Simulation summary

[r²SCAN] orthorhombic MoP₂O₈ (No. 18) (remark: signs depend on the cell's orientation): SHG coefficient d14 = 0.89 pm/V
[r2SCAN+U] monoclinic Bi₂NiInO₆ (No. 7): mean vibrational frequency = 275 cm^-1, first-moment Debye temperature = 528 K, maximum phonon gap = 24 cm^-1, vibrational energy at 0 K = 51.2 meV atom⁻¹, specific heat at constant volume at 298 K = 0.306 kJ/(kg K)